Calculated properties

hexagonal Ta2Cr3Si [#194] by r²SCAN => maximum ρλ over the transport axes 27.9 ×10⁻¹⁶ Ω m²
orthorhombic Ni2PtCu [#65] by r²SCAN => maximum ρλ over the transport axes 8.83 ×10⁻¹⁶ Ω m², charge-current spin polarization P_j 8 %
rhombohedral BaRhCuZn [#160] by r²SCAN => maximum ρλ over the transport axes 33.9 ×10⁻¹⁶ Ω m²
tetragonal LaNi2Si2 [#139] by r²SCAN => maximum ρλ over the transport axes 12.2 ×10⁻¹⁶ Ω m²
VRh6Al [P4/mmm] by r²SCAN => maximum ρλ over the transport axes 10.8 ×10⁻¹⁶ Ω m²
tetragonal Ca3Rh2Au [#123] by r²SCAN => maximum ρλ over the transport axes 22.1 ×10⁻¹⁶ Ω m²
monoclinic La5Zn4 [#12] by r²SCAN => maximum ρλ over the transport axes 40.5 ×10⁻¹⁶ Ω m²
Ba5Ga2 [Ibam] by r²SCAN => maximum ρλ over the transport axes 259 ×10⁻¹⁶ Ω m², charge-current spin polarization P_j 94 %